Crystal, Space group, Method, Magnetic moment [μB/atom]
AuAlWO6, C2/m, r2SCAN+rVV10, 0.00